transition-state theory on HSE06-D3(BJ)//r2SCAN+rVV10 predicts that HfCl4 adsorbed on a full inhibitor layer of acetic acid (bound by AcOH + OH* → C2H3O2* + H2O; 6.7 per nm²), less one molecule per cell, on a-HfO2 (6.7 OH/nm²) (1.19 nm² supercell, gas pressure 10 Pa) (remark: not checked against measurements; one patch of a glass that a learned potential made; with estimated vibrations) has a log10 θ_mol,eq (fractional, non-reactive) at 250 °C of 0.0.
transition-state theory on r2SCAN+rVV10 predicts that MoCl5 adsorbed on a full inhibitor layer of acetic acid (bound by AcOH → C2H3O2* + ½ H2; 6.7 per nm²), less one molecule per cell, on bare (111) face of copper (1.48 nm² of surface per supercell) (remark: not checked against measurements; it binds more strongly between the inhibitors; the adsorbed precursor is ionized, so this holds only at about one per cell; with estimated vibrations) has an activation energy of non-dissociative desorption at 400 °C (Arrhenius) of 1.40 eV, a log10 of the pre-exponential factor for molecular desorption in s⁻¹ at 400 °C of 16.8, a log10(k_des/s⁻¹) for molecular desorption at 250 °C of 3.3, a log10(k_des/s⁻¹) for molecular desorption at 400 °C of 6.4 and a log10(k_des/s⁻¹) for molecular desorption at 550 °C of 8.3.
ωB97X-D3(BJ) gives gaseous CH2FO⁺ (singlet, rearranged, cation of: fluoromethoxy radical) a C–F distance of 1.260 angstrom, a minimum C-H distance of 1.093 angstrom and a C–O distance of 1.244 angstrom.
r²SCAN gives an O atom (bonded to 2 In and 1 Ga; 1.93 Å from the defect) at an O vacancy (charge 0; the missing O was bonded to 2 In and 1 Ga; nearest metals Ga at 1.2 Å, In at 1.8 Å, In at 2.6 Å, Ga at 3.3 Å and Zn at 3.6 Å) in amorphous InGaZnO4 of low density (5.53 g/cm³) (remark: such values missed their lab check; a learned potential made the glass) a ¹⁷O QCC (C_Q) of 5.64 MHz and a quadrupolar asymmetry of 0.51.
r2SCAN+rVV10 with HSE06 band edges predicts that iron substituting for antimony (Fe(Sb)) in rhombohedral Sb2Te3 (R-3m) (remark: this method missed its lab check) has a highest stable charge state of 0.00 e and a minimum stable charge q_min of -1 e.
HSE gives a substitutional copper dopant (Cu(Ge)) in diamond-cubic Ge (Fd-3m) (total spin moment of 1 μB in the -2 charge state and 0 μB in the -3 charge state) (remark: such energies were too low in their lab check) a vertical emission energy for recombination of a conduction band electron with the defect in charge state -2 of 0.10 eV, a Franck-Condon photoionization energy for electron release from charge -3 of 0.26 eV, a vertical luminescence energy for valence-band hole capture, initial defect charge -3 of 0.53 eV and a vertical photoionization energy for hole emission from charge state -2 of 0.69 eV.
rev-vdW-DF2//r2SCAN+rVV10 predicts that InMe3 adsorbed on dried amorphous SiO2, with strained, exposed Si and 1.4 free OH per nm² (coverage 0.69 per nm², intact) (remark: the same calculation in r2SCAN+rVV10 missed its lab check; one small patch, and a learned potential made the glass; the surface is metastable, as it has a lower form; at best metastable, as a reacted form is lower in r2SCAN+rVV10) has an adsorption energy E_ads (negative = exothermic) of -0.71 eV.
HSE predicts that chlorine in an interstitial position (Cl(i)) in cubic Y2O3 (Ia-3) (using elemental reference phases for the atomic chemical potentials) (remark: a lower state may be missing; the guest may have taken a host atom's site; not checked against measurements) has an E_form (E_F at midgap) of 0.94 eV, a defect charge state q (E_F at midgap) of -1 e, a ΔE_f(q = +1) with the Fermi energy at the VBM of 0.70 eV and a ΔE_f(q = -1) with the Fermi energy at the VBM of 3.77 eV.
ωB97X-D3(BJ) gives an intermediate of the gas-phase reaction Hf(N(CH3)2)4 + cyclo[NHSiH2NHSiH2] → Hf(NHSiH2NHSiH2N(CH3)2)(N(CH3)2)3 (singlet, with both the old and the new bonds; second reactant: a molecular model of a silazane ring of two Si; surface modeled: silicon nitride) (remark: a structure keeps a stray imaginary mode) an entropy relative to the separated reactants at 298 K and 1 bar of -222.0 J/(mol K).
rev-vdW-DF2 gives the reaction SiICH2CHCH2* → SiCH2CHCH2* + I* on Si-terminated PtSi(011) (axes b < a < c) (remark: this method missed its lab check) an activation barrier relative to the adsorbed reactant of 0.40 eV.
PBE0-D3(BJ)//ωB97X-D3(BJ) predicts that dissociative electron capture by gaseous WO3 to give WO2⁻ and atomic oxygen (remark: not checked against measurements) has a thermodynamic threshold (T = 0 K) of 3.99 eV.
dielectric-dependent range-separated hybrid r2SCAN gives O on an inner site of N in free-standing monolayer WSi2N4 (remark: such values missed their lab check) a (+/-) transition level above the valence band of 2.22 eV, a (+/-) transition level below the conduction band of 1.04 eV and an ε(+1/-1) vs. vacuum of -3.57 eV.
LC-ωPBE-D3(BJ)/SMD//B3LYP-D4 predicts that HF attack on an Y(OH)F(H2O)-OY(OH)2(H2O) cluster representing Y2O3 with Y–O bond rupture in aqueous medium (3 additional explicit water molecules, 1 M etchant, alternative to the lowest pathway found, incoming group binds to the metal first) (remark: this method missed its lab check; the metal has fewer neighbors than in many solids, so may react far more easily than its film; the metal may hold too few waters; ωB97M-V's barriers on metals are below measured ones; forms with a further bridge, which can be much lower, were left out) has a maximum Gibbs energy rise from the reactants or any minimum to a later transition state at 25 °C of 51.5 kJ mol⁻¹.
LAK on r2SCAN geometries predicts that InGaZnO4 (R3m) with Ge on 25% of the In sites (3.1×10²¹ cm⁻³) (crystal with Ga and Zn in separate layers, periodic array of neutral dopants, at the undoped r2SCAN lattice, no spin-orbit coupling) (remark: not checked against measurements) has an electron–dopant coupling strength (RMS matrix element × cell volume, Δk = 1.12 Å⁻¹, 2.69 eV from the CB edge) of 16 eV Å³.
PBE0-D3(BJ)/SMD//B3LYP-D4 with no outer waters gives the reaction [Sn(OH)4(H2O)2] (distorted octahedral, S = 0) → [Sn(OH)4(H2O)] (trigonal bipyramidal, S = 0) in water (reaction balanced with liquid water) (remark: not checked against measurements) a standard Gibbs free energy change at 25 °C of 0.9 kJ mol⁻¹.
rev-vdW-DF2//r2SCAN+rVV10 predicts that the removal of one surface atom as SCl2(g) on monolayer MoS2 with Cl_S substitutions at a density of 5.7 nm⁻² (periodic surface cell, 1.40 nm² in area) (remark: not checked against measurements; a rebuilt layer, which a real surface needn't reach; an upper bound) has an E_removal (easiest site found, any ligands from the surface) of 7.66 eV.
ωB97M-V//ωB97X-D3(BJ) predicts that the gas-phase dipolar dissociation e⁻ + Ru(C2H4)(CO) → Ru(C2H4)⁻ + CO⁺ + e⁻ (remark: not checked against measurements; a ground state's spin is unsure; spin-contaminated) has a thermodynamic threshold (T = 0 K) of 15.49 eV.
RPA@PBEsol//r2SCAN+rVV10 predicts that MeNH2 adsorbed on Si(100)-(2×1), with one OH and one H on each dimer, and every OH on the same side of the row (molecularly adsorbed at 0.85 per nm²) (remark: not checked against measurements) has an adsorption energy E_ads (negative = exothermic) of -0.64 eV.
PBEsol + Landauer transport gives F at the Σ5 (310)[001] symmetric tilt grain boundary in bcc W (interstitial, 3.15 solute atoms per nm²) (remark: the same calculation in r2SCAN missed its lab check on pure metals' clean boundaries; may not be converged) a solute-induced increase in specific grain boundary resistance of 0.32 fΩ m², an area-specific resistance of 1.35 fΩ m², an average reflection probability R of 56.3 % and a specific Landauer conductance (per unit area) of 0.4163 ×10¹⁵ S/m².
HSE predicts that La on Zn's site in wurtzite ZnO (P63mc) (remark: a further charge may be stable; this method missed its lab check) has a highest stable charge state of 1 e and a minimum stable charge q_min of 0.00 e.
rev-vdW-DF2//r2SCAN+rVV10 gives the reaction PH3(g) → PH2* + H* (dissociative adsorption; PH2 goes to the Si atom and H to the C atom) at the two atoms of one dimer (bare Si and bare C) on clean Si(001) 2×1 (slab model with a 2.36 nm² lateral cell) (remark: not checked against measurements) a reaction energy relative to the separated reactants of -2.28 eV.
harmonic transition-state theory on optB88-vdW//rev-vdW-DF2 predicts that the reaction cyclo[C(CHCH)CCCHCH]* → cyclo[C(CH)CCCHCH]* + CH* on Si-terminated NiSi2(111) (remark: the same calculation in rev-vdW-DF2 missed its lab check on barriers; the surface itself rearranges) has a log10 of the forward rate coefficient in s⁻¹ at 200 °C of -6.4, a log10 of the forward rate coefficient in s⁻¹ at 300 °C of -3.2, a log10 of the forward rate coefficient in s⁻¹ at 400 °C of -0.9 and a log10 of the backward rate constant in site⁻¹ s⁻¹ at 300 °C and unit coverages of 9.2.
harmonic transition-state theory on r2SCAN+rVV10//rev-vdW-DF2 gives the reaction Mo(CH2CHCH2)Cp(CO)2* → Mo(CH2CHCH2)Cp(CO)* + CO* on Mo(110) precovered with 1.1 (Cp) per nm² (slab area 1.75 × 10⁻¹⁴ cm² per cell) (remark: the same calculation in rev-vdW-DF2 missed its lab check on clean surfaces' barriers; it may split as it lands; may be too fast, as any rise to the separated fragments isn't counted) a log10 of the forward rate coefficient in s⁻¹ at 200 °C of 9.8, a log10 of the forward rate coefficient in s⁻¹ at 300 °C of 10.3 and a log10 of the forward rate coefficient in s⁻¹ at 400 °C of 10.6.
r2SCAN+rVV10 gives one Kr atom in amorphous SiO2 (OH/Si = 1/6, modeled as Si36O75H6) (most stable site in a single supercell, center 3.53 Å from the nearest unperturbed host atom, shortest guest–host distance d(Kr–O) = 3.55 Å, static) (remark: the glass is a bond-switching model) a QTAIM charge of Kr of 0.01 e, a maximum host-atom displacement of 0.03 angstrom and a strain energy stored in the glass of 0.00 eV.